r2SCAN+rVV10 gives CsLiInBr3 (cesium lithium indium bromide) [P21/m] a splitting of the top two valence bands of 0.31 eV.

r²SCAN gives LiDyP4O12 [C2/c] a splitting of the top two valence bands of 0.00 eV.

r2SCAN+rVV10 gives Ba2SeF2 [I4/mmm] a splitting of the top two valence bands of 0.00 eV.

r²SCAN gives Mg3HgO4 (magnesium mercury oxide) [Cmmm] a splitting of the top two valence bands of 0.18 eV.

r2SCAN+rVV10 gives Hf3ZrSe8 [R-3m] a splitting of the top two valence bands of 0.00 eV.

r²SCAN gives Na2CdSiO4 [I-4] a splitting of the top two valence bands of 0.01 eV.

r2SCAN+rVV10 gives CsCuAl2Br8 (cesium copper aluminum bromide) [P-3] a splitting of the top two valence bands of 0.00 eV.

r2SCAN+rVV10 gives C2H12Br4HgN2O [P21/m] a splitting of the top two valence bands of 0.00 eV.

r2SCAN+rVV10 predicts that KScBr4 (potassium scandium bromide) [C2/c] has a splitting of the top two valence bands of 0.01 eV.

r2SCAN+rVV10 predicts that BaLaAs2S6 [P21/c] has a splitting of the top two valence bands of 0.00 eV.

r2SCAN+rVV10 predicts that CuScTe2 [P-421m] has a splitting of the top two valence bands of 0.00 eV.

r2SCAN+rVV10 gives K2ZnSiSe4 [Fddd] a splitting of the top two valence bands of 0.00 eV.

r²SCAN predicts that K3InO3 [P-1] has a splitting of the top two valence bands of 0.00 eV.

r²SCAN predicts that Cs2CaTa6Cl18 (cesium calcium tantalum chloride) [R-3] has a splitting of the top two valence bands of 1.07 eV.

r²SCAN gives Sr2MgMoN4 (strontium magnesium molybdenum nitride) [Pmmn] a splitting of the top two valence bands of 0.00 eV.

r²SCAN gives NaPtPaS3 (sodium platinum protactinium sulfide) [Cmcm] a splitting of the top two valence bands of 0.01 eV.